DFT results

With HSE06, we obtain for Na2CdHfF8 in I-4 a computed band gap of 7.55 eV. Calculations on elpasolite caesium silver indium chloride with HSE06 yield a computed band gap of 2.42 eV. Calculations on LiFe2OF5 in I41md with r2SCAN+U yield a computed band gap of 2.76 eV. With r2SCAN, we obtain for Na2FeAgAs2 in P-4m2 a computed band gap of 0.22 eV. Calculations on Mn2ZnAs2 in P-4m2 with HSE06 yield a computed band gap of 0.37 eV. With r2SCAN, we obtain for Fe2GeS4 in I-42m a computed band gap of 0.37 eV. Experiment gives Fe2GeS4 (Pnma) a band gap of 1.36 eV (direct). Calculations on La2CdTe4 in Fd-3m with HSE06 yield a computed band gap of 0.71 eV. With HSE06, we obtain for TlBiSe2 in R-3m a computed band gap of 0.49 eV.